Computed values

* oxygen-substituted layered hexagonal Al0.67Sc0.33N, held flat, with O on 12.5% of anion sites and charge-compensating vacancies on 4.17% of cation sites, stress-free, one quasi-random Al30Sc16N42O6 cell: HSE06 on r2SCAN+rVV10 geometries (remark: not checked against measurements) ΔEv relative to wurtzite (anion alignment) 0.96 eV, ΔEc relative to wurtzite (anion-aligned) -0.39 eV
* interface model of orthorhombic Hf0.5Zr0.5O2(100) on a-Al2O3, Al atom (bonded to 1 H at 1.69 Å and 4 O at 1.84 to 1.92 Å; bonded to the added H; 3.6 Å into the amorphous Al2O3 from the interface) at interstitial H (charge -1; 2.3 Å into the amorphous Al2O3 from the interface) in a stack: r2SCAN ΔSCF on HSE06 geometries (remark: atoms' shifts narrowly missed their lab check; one small model of the interface; the alloy is an ordered stand-in; includes a wider rearrangement of the stack; atoms move off their sites; the frozen core made Al's shifts 12% off in test molecules) Al 2p chemical shift relative to the same atom in the absence of the defect -0.48 eV
* gas-phase ion-pair formation e⁻ + SnCl(OMe) → SnCl⁺ + OCH3⁻ + e⁻: ωB97M-V//ωB97X-D3(BJ) (remark: not checked against measurements) thermochemical onset at 0 K 9.08 eV
* gaseous CoF(CO)3, name: tricarbonylfluorocobalt: ωB97M-V//ωB97X-D3(BJ) (remark: not checked against measurements; a ground state's spin is unsure) vertical ionization potential 8.72 eV, adiabatic IP 8.00 eV, adiabatic EA 1.37 eV
* HfZrO4 (space group Pc), Cu on Hf's site, polar orthorhombic phase, Hf and Zr in alternate (001) planes, charge -1, spin 1, about C1 symmetry, nucleus: Zr with 7 O at 2.04 to 2.28 Å, 3.5 Å from the atom with the most spin: PBEsol on HSE06 geometries (remark: hardly checked against measurements for such a metal; the isotropic part is numerically unsure by about 3 MHz; the isotropic part lacks core polarization) ⁹¹Zr isotropic hyperfine coupling constant -4.21 MHz
* O on Bi's site in free-standing monolayer BiOCl: DFT-HSE06 (remark: the same atoms are lower as another defect; such values missed their lab check) (0/2+) level relative to the valence band maximum 0.28 eV, (0/2+) level's depth below the conduction band minimum 3.49 eV, charge-state transition energy E(+2/0) on the absolute vacuum scale -7.90 eV
* amorphous In-Ga-Zn oxide (In:Ga:Zn = 4:1:1), H atom (neighbours Zn at 1.81 Å (which has 4 O); nearest O at 1.86 and 2.51 Å) with the most spin in its sphere at interstitial H (charge 0; as H on metal; nearest metals Zn at 1.8 Å, Zn at 2.3 Å, Zn at 2.3 Å, Ga at 2.3 Å and Ga at 2.5 Å): DFT-r2SCAN (remark: a learned potential made the glass; the structure isn't a minimum in HSE06; this form is never the stable one in HSE06) spin-up minus spin-down s-electron count in the atomic PAW sphere 0.234 electrons
* splitting of the Hf–N bond of Hf(OH)3-NHHf(OH)3 (a molecular model of the oxidised surface of hafnium nitride) on reaction with HF in water, 3 further explicit waters, etchant at 1 mol/L, a path on which the metal first binds the new group: PBE0-D3(BJ)/SMD//B3LYP-D4 (remark: this method missed its lab check; the change with temperature is unreliable; rough, as its top isn't a saddle; the metal has fewer neighbors than in many solids, so may react far more easily than its film; the metal may hold too few waters; ωB97M-V's barriers on metals are below measured ones; forms with a further bridge, which can be much lower, were left out) decadic logarithm of the Eyring–Polanyi rate per bond in s⁻¹ at 80 °C with etchant at 1 mol dm⁻³ 6.8
* Al/Sc-terminated Al3Sc(111) with one Al atom 2.5 Å below the surface replaced by In: r2SCAN+rVV10 on rescaled rev-vdW-DF2 geometries (remark: the same calculation in rev-vdW-DF2 missed its lab check on pure metals) ΔE_sub (In from InH3(g) − 3/2 H2(g), Al to Al(s)) -1.75 eV, energy change on moving the impurity to this site from an equivalent site 4.9 Å below the surface -0.03 eV
* pseudomorphic Pt/Ag(111): rev-vdW-DF2 (remark: the same calculation in r2SCAN+rVV10 missed its lab check on wetting; the program warned about an electronic state) cohesive energy per atom of the first monolayer on the substrate, including film–substrate bonding, vs. free atoms (positive = bound) 5.61 eV
* orthorhombic titanium disilicide (space group Fddd, #70), isolated 1.49 nm thick (001) slab, with a the shortest axis and c the longest, 7 atomic layers: PBEsol on rescaled r2SCAN geometries (remark: this method missed its lab check on elements' work functions) Φ 3.71 eV
* SnS-type monolayer of GeS in its polar form, doped by two symmetric gates, carriers at 300 K, atoms held fixed: DFT-PBEsol (remark: not checked against measurements; rough if the carriers fill a light pocket) EF − E_VBM at a hole doping of 10×10¹³ cm⁻² -411 meV, EF − E_VBM at a hole doping of 3×10¹³ cm⁻² -142 meV, EF − E_VBM at a hole doping of 1×10¹³ cm⁻² -48 meV, Fermi level relative to the conduction band minimum at an electron density of 1×10¹³ cm⁻² 76 meV, Fermi level relative to the conduction band minimum at an electron density of 3×10¹³ cm⁻² 132 meV
* (101)-oriented α-cristobalite SiO2 with a single-silanol surface concentration of 4.9 × 10¹⁴ cm⁻², C atom (in C9H17N2O3Zr; bonded to 3 H and N; one of 3 alike) of the adsorbed product of the step O-Zr(C5H5)(NMe2)2* + O3 → O-Zr(C5H5)(NMe2)(NMeCH2-OOOH)* (earlier: ZrCp(NMe2)3 binds at O-H and loses NMe2 as HNMe2), coverage 0.61 per nm²: r2SCAN ΔSCF on r2SCAN+rVV10 geometries (remark: not checked against measurements; the product may have lower forms) XPS chemical shift of C 1s relative to carbon bonded to 3 H and N in gaseous cyclopentadienyl tris(dimethylamino)zirconium 0.24 eV, initial-state part of the C 1s shift (relative to C bonded to 3 H and N in gaseous ZrCp(NMe2)3) 0.79 eV, final-state (screening) part of the C 1s shift (relative to C bonded to 3 H and N in gaseous ZrCp(NMe2)3) -0.55 eV
* amorphous oxide with a metal composition of In:Ga:Zn = 1:1:4, O atom (bonded to 1 In and 3 Zn at 1.96 to 2.11 Å) (the higher in coupling of 2 such), defect-free, quenched sample 4: DFT-r2SCAN (remark: such values missed their lab check; a learned potential made the glass) C_Q (e²qQ/h) of ¹⁷O 2.02 MHz, electric field gradient asymmetry parameter 0.40
* c-[C(CHCH2)CHCHCHCH]* + O* → c-[C(CHCH)CHCHCHCH]* + OH* on Ru(10-11): RPBE//rev-vdW-DF2 activation energy relative to the separately adsorbed reactants 1.43 eV
* gaseous RhCl2(OH)⁺, doublet, cation of: dichloro(hydroxo)rhodium: ωB97X-D3(BJ) rhodium–chlorine distance (centre to ligand) 2.113 Å, d(Rh–O) 1.774 Å, Cl–Rh–Cl valence angle 102 degrees, ∠Cl–Rh–O 112 degrees
* underdense amorphous InGaZnO4 of density 5.53 g/cm³, O atom (bonded to 1 Ga and 3 Zn at 1.91 to 2.19 Å), defect-free, quenched sample 5: HSE06 on r2SCAN geometries (remark: such values missed their lab check; a learned potential made the glass) C_Q (e²qQ/h) of ¹⁷O 4.36 MHz
* amorphous Si3N4 bearing 4.3 fluorine atoms and 4.3 NH groups per square nanometer, reaction HfCl4 → HfCl3* + Cl* (opening one of the surface's Si-N bonds), 1.16 nm² cell: ωB97M-V//r2SCAN+rVV10 (remark: r2SCAN+rVV10 missed its lab check on barriers; its edge-sharing tetrahedra may be unusually reactive; one patch of a glass that a learned potential made; the saddle covers only part of the step; the slab has a lower form) Ea from the adsorbed state 1.31 eV, saddle-point energy relative to the isolated reactants 0.23 eV
* aqueous equilibrium [Ni(H2O)6]²⁺ + C2H4O7P2⁴⁻ ⇌ [Ni(C2H4O7P2)(H2O)4]²⁻ + 2 H2O, ligand, in any protonation state: 1-hydroxyethane-1,1-diphosphonate: ωB97M-V/C-PCM//B3LYP-D4 with no outer waters (remark: the same calculation in ωB97M-V/SMD missed its lab check) base-10 logarithm of the binding constant K at 25 °C 45.1
* carbon segregated at the Cu(111)∥Ru(0001) coincidence interface, one solute atom per 0.72 nm², matched at 13:12 surface cells, rotated by 16.1°, Ru strained by -2.7% and -2.7%: DFT-r2SCAN (remark: not checked against measurements; an idealized interface, with no sites tried inside the Ru) lowest segregation energy, referenced to an interstitial site in bulk Cu (negative values favour segregation) -2.00 eV
* asymmetric 21.8° grain boundary (1 -5 3)/(1 -17 5) (Σ21) in CsCl-type RuAl: DFT-r2SCAN (remark: not checked against measurements; a lower structure may exist) grain boundary formation energy 1.72 J/m²
* gas-phase dissociative electron attachment e⁻ + IrCp(CO)(SMe2) → Ir(CO)(SMe2) + Cp⁻: r2SCAN-D4//ωB97X-D3(BJ) (remark: not checked against measurements) thermochemical onset at 0 K 1.82 eV
* W (110), bare, reaction Zr(NMe2)4 → Zr(NMe2)3* + NMe2* (Zr(NMe2)4 = tetrakis(dimethylamido)zirconium) at a full inhibitor layer of acetic acid (bound by AcOH → C2H3O2* + ½ H2; 7.4 per nm²), 1.48 nm² cell, gas at 10 Pa: transition-state theory on rev-vdW-DF2//r2SCAN+rVV10 (remark: not checked against measurements; from a constrained structure, not a true saddle; the final products' energy is unknown; the inhibitors move aside, over an unknown barrier; with estimated vibrations) log10 of the site-normalised net rate (s⁻¹) at 150 °C, parallel reactions not considered -77.4, log10 of the site-normalised net rate (s⁻¹) at 250 °C, parallel reactions not considered -63.9, log10 of the site-normalised net rate (s⁻¹) at 350 °C, parallel reactions not considered -54.7
* tetragonal P42/nmc Hf0.25Zr0.75O2 with Ge substituting 6.25% of the cations, stress-free, one quasi-random Zr23Hf7Ge2O64 cell: DFT-HSE06 (remark: not checked against measurements) minimum pseudocubic lattice parameter 5.061 Å, length of the middle pseudocubic axis 5.065 Å, largest of the three pseudocubic cell lengths 5.213 Å
* amorphous oxide with a metal composition of In:Ga:Zn = 5:1:3, O atom (bonded to 4 In; 3.62 Å from the defect) at an O vacancy holding one H (charge -1; as H on metal; the missing O was bonded to 3 In and 1 Zn; nearest metals In at 1.7 Å, Zn at 2.1 Å, In at 2.5 Å, In at 2.6 Å and In at 3.4 Å): DFT-r2SCAN (remark: not checked against measurements; a learned potential made the glass; it may ionize in a larger cell; metals trap two of the electrons, and in HSE06 such forms are almost never as stable as charge +1; without the cell's charged background, about 0.2 eV higher per unit of positive charge; with the core hole its sign may differ) initial-state O 1s core-level shift (CLS) from the mean O binding energy in the defect-free film 0.49 eV, initial-state O 1s core-level binding energy shift relative to the same atom in the defect-free structure -0.02 eV
* wurtzite indium mononitride, F_i: DFT-HSE06 closest fluorine–nitrogen distance, charge state +1 1.55 Å, closest fluorine–indium distance, charge state 0 2.24 Å, closest fluorine–indium distance, charge state -1 2.23 Å
* the reactant complex of the gas-phase protolysis Cu(iPr-amd) + N2H4 → Cu(NH2NH) + HiPr-amd, singlet; HiPr-amd: N,N'-diisopropylacetamidine, iPr-amd: N,N'-diisopropylacetamidinate: ωB97X-D3(BJ) Cu–N distance (bond broken in the reaction) 1.88 Å, Mayer bond order (MBO) of the Cu–N bond cleaved during the reaction 0.77, H–N distance (bond broken in the reaction) 1.02 Å, Mayer bond order (MBO) of the H–N bond cleaved during the reaction 0.98, d(Cu–N) for the bond formed by the reaction 1.95 Å, Cu-N MBO (bond formed on reaction) 0.58
* non-defect O atom near the interface of a-InGa3Zn2O8 with an a-HfO2 overlayer, 0.7 Å into the amorphous InGa3Zn2O8 from interface 1, total charge +1, reaction: O-H → H on another O, sought towards the channel's middle: DFT-r2SCAN (remark: one path at one site in one model; not checked against measurements) barrier for the forward reaction 0.66 eV, back-reaction barrier, Eb,rev 0.55 eV, energy of reaction (final minus initial state) 0.11 eV
* a regular O atom near the interface of amorphous HfO2 on amorphous InGaZnO4, 4.1 Å into the amorphous InGaZnO4 from interface 2, total charge +1, reaction: O-H → H on another O, sought towards the channel's middle: HSE06 + transition-state theory with a kT/h prefactor (remark: one path at one site in one model; not checked against measurements) log10(kf/s⁻¹) with zero-point energy correction at 125 °C 5.1, log10(kf/s⁻¹) with zero-point energy correction at 400 °C 8.5
* otherwise uncovered silicon (001) surface with 2×1 periodicity, reaction PH2* → PH* + H* (decomposition of an adsorbed fragment; the group's H moves to a surface Si atom that is two bonds from its site, and its P atom bonds to a surface Si atom that is two bonds from its site) at the two atoms of one dimer (Si-PH2 and Si-H), 2.36 nm² cell: r2SCAN+rVV10 (remark: this method missed its lab check on barriers; a bare dimer is flat rather than buckled in some state; a spin crossing wasn't calculated) activation energy 0.95 eV
* GeAsSe (space group Pnna), interstitial Si: r2SCAN+rVV10 (remark: the spin is unsure; a lower state may be missing) unpaired-spin count for q = +4 0.0, unpaired-spin count for q = +2 0.0, unpaired-spin count for q = +1 1, m_loc(Si), q = +1, PAW-sphere projection -0.01 Bohr magnetons
* O on N's site in a stack of orthorhombic Hf0.5Zr0.5O2 between TiN(111) electrodes with 5.6 more O per nm², 1.1 Å inside the electrode from interface 1, at a site bonded to 6 Ti, 6.3×10¹³ per cm²: DFT-HSE06 (remark: one site in one model; run without spin; not checked against measurements) defect formation energy, EF set by the metal electrode, μ from the total energies of the O2 and N2 molecules -1.19 eV